Simulation summary

With DFT-PBE, we obtain for Fe3Co2Pt (P2/m) a density of electronic states g(E) within roughly 0.4 eV on either side of the Fermi level of 0.942 states/eV per atom, a spin polarization P close to the Fermi level of -62.87 % and a maximum site-projected spin moment of 2.878 Bohr magnetons.
Calculations on CaZn3Cu2 (P6/mmm) with DFT-r2SCAN yield a density of electronic states g(E) within roughly 0.4 eV on either side of the Fermi level of 0.414 states/eV per atom.
Calculations on NbWO4 (P-6m2) with DFT (LDA) (remark: doubtful) yield a density of electronic states g(E) within roughly 0.4 eV on either side of the Fermi level of 0.325 states/eV per atom.
With DFT-r2SCAN, we obtain for S substituting for N in NbZrN2 (P-6m2) (1 in 18) a density of electronic states g(E) within roughly 0.4 eV on either side of the Fermi level of 0.375 states/eV per atom.
With DFT-PBE, we obtain for YNiAl (P-62m) a density of electronic states g(E) within roughly 0.4 eV on either side of the Fermi level of 0.745 states/eV per atom.
With DFT-r2SCAN, we obtain for BaSrAg4As4 (I4_1/amd) a density of electronic states g(E) within roughly 0.4 eV on either side of the Fermi level of 0.310 states/eV per atom.
Calculations on a neutral Va_Ge center (site 1 of 4) in ordered Sn0.125Si0.375Ge0.5 (R3m) (32-atom cell) with GFN1-xTB (tight binding) yield a density of electronic states g(E) within roughly 0.4 eV on either side of the Fermi level of 0.272 states/eV per atom.
With DFT-PBEsol, we obtain for a Ge_Si center in Mo5B2Si (Fmmm) (1 in 4) a density of electronic states g(E) within roughly 0.4 eV on either side of the Fermi level of 0.621 states/eV per atom.
With DFT-PBE, we obtain for a neutral Sn_Si center in ordered Sn0.375Si0.125Ge0.5 (P3m1) (32-atom cell) a density of electronic states g(E) within roughly 0.4 eV on either side of the Fermi level of 0.099 states/eV per atom.
With DFT-PBE, we obtain for a neutral Va_O center in CuO (P4_2/mmc) (32-atom cell) a density of electronic states g(E) within roughly 0.4 eV on either side of the Fermi level of 0.590 states/eV per atom.
Calculations on a neutral Va_Fe center in L12 AlFe3 (Pm-3m) (32-atom cell) with DFT-PBEsol yield a density of electronic states g(E) within roughly 0.4 eV on either side of the Fermi level of 0.761 states/eV per atom, a spin polarization P close to the Fermi level of -29.90 % and a maximum site-projected spin moment of 2.352 Bohr magnetons.
With DFT-PBE, we obtain for a Pb_Al center in Mn2AlB2 MAB phase (20% Pb) a density of electronic states g(E) within roughly 0.4 eV on either side of the Fermi level of 0.621 states/eV per atom, a spin polarization P close to the Fermi level of 12.12 %, a net magnetic moment of the simulation cell (spin only) of 4.25 Bohr magnetons and a maximum site-projected spin moment of 0.498 Bohr magnetons.
With DFT-PBEsol, we obtain for W2Nb2AsP3 (Fmm2) a density of electronic states g(E) within roughly 0.4 eV on either side of the Fermi level of 0.391 states/eV per atom.
With AM05, we obtain for N substituting for C (site 1 of 2) in Si2CGe (Cm) (25% N) a density of electronic states g(E) within roughly 0.4 eV on either side of the Fermi level of 0.152 states/eV per atom.
With DFT-r2SCAN, we obtain for CoAu (P4/mmm) a density of electronic states g(E) within roughly 0.4 eV on either side of the Fermi level of 0.634 states/eV per atom, a spin polarization P close to the Fermi level of -57.31 %, a maximum site-projected spin moment of 2.109 Bohr magnetons and an alloy formation energy referenced to the Fm-3m phases of gold and cobalt of 234.0 meV/atom.
With DFT-PBEsol, we obtain for LaIr2 (Fd-3m) (remark: doubtful: the average over energy may be far from the value at the Fermi level itself, and can even change the other way) a density of electronic states g(E) within roughly 0.4 eV on either side of the Fermi level of 0.681 states/eV per atom.
Calculations on Sc2Hf2Cu3Ag (I4mm) with rev-vdW-DF2 yield a density of electronic states g(E) within roughly 0.4 eV on either side of the Fermi level of 1.018 states/eV per atom and an excess enthalpy over a mechanical mixture of P4/mmm ScHfCu2 and P4/mmm ScHfAg2 of 12.36 meV/atom.
Calculations on ThCr2Si2-type BaRh2As2 with rSCAN yield a density of electronic states g(E) within roughly 0.4 eV on either side of the Fermi level of 0.639 states/eV per atom.
Calculations on ordered Hf0.6Zr0.4N (C2/m) with DFT-PBE yield a density of electronic states g(E) within roughly 0.4 eV on either side of the Fermi level of 0.318 states/eV per atom.
Calculations on AlNi (C2/m) with DFT-r2SCAN yield a density of electronic states g(E) within roughly 0.4 eV on either side of the Fermi level of 0.419 states/eV per atom.
With DFT-PBE, we obtain for a neutral Zr_Hf center in HfZr3CN3 (R3m) (32-atom cell) a density of electronic states g(E) within roughly 0.4 eV on either side of the Fermi level of 0.286 states/eV per atom.
Calculations on LiCo3Fe3Si2Ge2 (R3m) with WC yield a density of electronic states g(E) within roughly 0.4 eV on either side of the Fermi level of 0.781 states/eV per atom, a spin polarization P close to the Fermi level of -38.76 % and a maximum site-projected spin moment of 1.895 Bohr magnetons.
With DFT-r2SCAN, we obtain for MnAl12 (Im-3) a density of electronic states g(E) within roughly 0.4 eV on either side of the Fermi level of 0.269 states/eV per atom.
Calculations on a Zn_Fe center (next to 8 Co and 4 Fe) in Fe5Co2Ni3 (P4/mmm) (10% Zn) with DFT-PBEsol yield a density of electronic states g(E) within roughly 0.4 eV on either side of the Fermi level of 0.993 states/eV per atom, a spin polarization P close to the Fermi level of -31.43 %, a net magnetic moment of the simulation cell (spin only) of 32.01 Bohr magnetons and a maximum site-projected spin moment of 2.588 Bohr magnetons.
With DFT-r2SCAN, we obtain for PdNiSi (P-62m) a density of electronic states g(E) within roughly 0.4 eV on either side of the Fermi level of 0.262 states/eV per atom.
Calculations on a S_C center (site 2 of 2) in Ta3Nb3C2N (P3) (16.7% S) with optB88-vdW yield a density of electronic states g(E) within roughly 0.4 eV on either side of the Fermi level of 0.357 states/eV per atom.
With DFT (LDA), we obtain for In2NbVO6 (R-3) a density of electronic states g(E) within roughly 0.4 eV on either side of the Fermi level of 0.471 states/eV per atom, a spin polarization P close to the Fermi level of 21.03 % and a maximum site-projected spin moment of 1.195 Bohr magnetons.
Calculations on a 2D form of NiGaS2Br2 with DFT (LDA) yield a density of electronic states g(E) within roughly 0.4 eV on either side of the Fermi level of 0.424 states/eV per atom and a maximum site-projected spin moment of 0.000 Bohr magnetons.
With r2SCAN+rVV10, we obtain for Hf2CSn MAX phase (remark: doubtful) a density of electronic states g(E) within roughly 0.4 eV on either side of the Fermi level of 0.337 states/eV per atom.
With r2SCAN+rVV10, we obtain for ordered Sn0.125Ge0.75Si0.125 (P3m1) a density of electronic states g(E) within roughly 0.4 eV on either side of the Fermi level of 0.060 states/eV per atom.
Calculations on NiAs-type NiTe (P63/mmc) (under +0.5% of biaxial strain in the (0001) plane) with DFT-r2SCAN yield a density of electronic states g(E) within roughly 0.4 eV on either side of the Fermi level of 0.609 states/eV per atom.
With DFT-PBEsol, we obtain for C substituting for N (next to 2 Hf and 4 Zr) in HfZrN2 (C2/m) (6.25% C) a density of electronic states g(E) within roughly 0.4 eV on either side of the Fermi level of 0.311 states/eV per atom.